DFT results

At the GGA-PBEsol level, Pt6 Ti1 V1 (P4/mmm) shows an average DOS within approximately ±0.4 eV of the Fermi level of 0.858 states/eV per atom, a spin polarization P close to the Fermi level of 54.39 % and a largest on-site spin moment of 1.415 μ_B.
At the HSE level, a neutral C vacancy (VC) in C1 Se1 Ti1 Zr1 (P6$_3$mc) (32-atom cell, chemical potentials of the pure elements) (remark: doubtful: it includes the strain energy of another functional's geometry) shows a ΔE$_f$ of 3.2 eV.
At the SOGGA level, TiS2 (I41/amd) shows a theoretical energy gap between occupied and unoccupied states of 0.000 eV.
At the GGA-PBEsol level, a (100)-oriented surface of Si1 V7 (I4/mmm) (slab thickness = 4.2 Å) shows a surface energy σ of 2.6 J m⁻².
At the GGA-PBEsol level, Al9 Ba1 Ni2 (P6/mmm) shows an average DOS within approximately ±0.4 eV of the Fermi level of 0.347 states/eV per atom.
At the r²SCAN level, a (110)-oriented surface of C2 Hf4 N3 Zr1 (I4mm) (slab thickness = 9.1 Å) shows a work function φ of 2.5 eV.
According to r2SCAN+D3(BJ), a (010)-oriented surface of Sr$_2$LuNbO$_6$ double perovskite (slab thickness = 11.6 Å) has a surface energy σ of 1.5 J m⁻².
According to DD-PBE0, Cl1 In1 K6 Te4 (P6$_3$mc) has a theoretical largest eigenvalue gap in the neighborhood of the Fermi level of 3.541 eV and a theoretical energy gap between occupied and unoccupied states of 3.541 eV.
At the r²SCAN level, a (100)-oriented surface of As1 Mn1 O8 Y2 (I$\bar{4}$m2) (slab thickness = 10.6 Å) shows a magnetization M of 0.2 μB/atom.
At the HSE level, a Ta dopant on a Nb site (TaNb) in Nb1 Pt1 Ru2 (P4/mmm) (on 1 of 8 sublattice sites) shows an average DOS within approximately ±0.4 eV of the Fermi level of 0.504 states/eV per atom.
According to GGA-PBEsol, the (11-20) surface of GaAl3P2As2 (P3m1) (9.8 Å film) has an ionization energy of 5.5 eV.
At the DFT-LDA level, a Co dopant on a Si site (CoSi) in Al1 Ba1 Si2 Zn1 (I$\bar{4}$m2) (doped with 25% cobalt) shows an average DOS within approximately ±0.4 eV of the Fermi level of 0.480 states/eV per atom.
At the HSE level, Cd1 S5 Se1 Zn5 (Cm) shows a theoretical largest eigenvalue gap in the neighborhood of the Fermi level of 2.490 eV and a theoretical energy gap between occupied and unoccupied states of 2.490 eV.
At the r2SCAN+D3(BJ) level, Hg1 O3 V1 (P$\bar{1}$) shows a formation energy of -1.9 eV atom⁻¹.
According to r²SCAN, the (100) surface of FeCoPtNi (I-4m2) (5.5 Å film) has a work function φ of 4.7 eV.
According to r2SCAN+D3(BJ), a neutral Li interstitial (Li$_\text{i}$) in Hf1 S6 Sn2 (P$\bar{3}$m1) (36-atom cell, chemical potentials of the pure elements) has a ΔE$_f$ of -1.8 eV.
According to r²SCAN, an Y dopant on a La site (YLa) in La1 Ru1 Si2 (P2$_1$/m) (on 1 of 8 sublattice sites) has an energy of substitution of 0.0 eV.
According to GGA-PBEsol, C2 Hf3 N5 Nb4 (P1) has an average DOS within approximately ±0.4 eV of the Fermi level of 0.335 states/eV per atom.
At the SCAN+rVV10 level, a neutral C vacancy (VC) (site 2 of 3) in C5 Nb1 Si4 (I$\bar{4}$m2) (50-atom cell, chemical potentials of the pure elements) (remark: doubtful: it includes the strain energy of another functional's geometry) shows a ΔE$_f$ of 4.4 eV.
At the MS1 level, tetragonal scheelite lutetium niobate shows a hole effective mass m$_h$* harmonically averaged over directions of 2.075 mₑ.
At the PET-OMAD-S (machine-learned potential) level, Cs2 Pb1 Se6 Sn1 (P1) (remark: doubtful: the cell and its end members may not have kept one structure) shows a ΔH$_{mix}$ relative to CsSnSe$_3$ (P$\bar{1}$) and CsPbSe$_3$ (P$\bar{1}$) of 21.16 meV atom⁻¹.
At the GGA-PBEsol level, a (100)-oriented surface of Ce1 Se3 Yb1 (Cmcm) (slab thickness = 4.0 Å) shows a surface energy σ of 0.6 J m⁻².
According to HSE, a neutral Mg vacancy (VMg) in Bi3 Ca1 Mg3 (R$\bar{3}$) (28-atom supercell) has an average DOS within approximately ±0.4 eV of the Fermi level of 0.177 states/eV per atom.
At the r2SCAN+D3(BJ)-ATM+SOC level, a (110)-oriented surface of Ir4 Ru1 W5 (P4/mmm) (slab thickness = 7.8 Å) (remark: doubtful: it includes the strain energy of another functional's geometry) shows a surface energy σ of 3.9 J m⁻².
At the GGA-PBEsol level, a (001)-oriented surface of Br4 Cl2 Re1 Tl2 (C2/m) (slab thickness = 17.7 Å) (remark: not the ground state) shows an ionization energy of 5.4 eV.
At the r²SCAN level, a (010)-oriented surface of Au2 Ba1 S4 Sn1 (I222) (slab thickness = 7.7 Å) shows an ionization energy of 6.3 eV.
At the HSE12 level, a sheet of BSe (R-3m) (1 layer) shows an ionization energy of 6.5 eV.
According to r2SCAN+D3(BJ), a N dopant on an O site (NO) in Cl2 Fr4 O1 (I4/mmm) (on 1 of 5 sublattice sites) (remark: doubtful: the moment doesn't fit the electron count, so bands are partly filled on this k-mesh) has a net magnetic moment of the simulation cell (spin only) of 1.25 μ_B and a largest on-site spin moment of 1.163 μ_B.
According to PBEsol+DMFT, B2 Fe2 N3 Y3 (I4/mmm) has a maximum dynamically screened moment of a d shell in the paramagnetic state of 0.784 μ_B, a largest equal-time local magnetic moment of any d shell of 1.869 μ_B and a quasi-particle mass in units of the bare band mass of 2.295.
According to MS-PBEl, a neutral Pd vacancy (VPd) (site 2 of 4) in Cu1 Pd8 Y3 (Cm) (36-atom supercell) has an average DOS within approximately ±0.4 eV of the Fermi level of 0.500 states/eV per atom.
According to HSE, Al1 As1 In1 Sb1 (Pmn2$_1$) has a cell volume per atom of 29 Å^3/atom.
According to r2SCAN+rVV10, a Na dopant on a Si site (NaSi) in tribarium silicate (I4/mcm) (on 1 of 4 sublattice sites) has an energy of substitution of 11.8 eV.